Computed values

Within r2SCAN, PdRuSbTe3 in P21 (slab: large) (remark: −3.41 eV on another face) is found to have a r2SCAN adsorption energy difference (OH minus OOH) of -3.16 eV.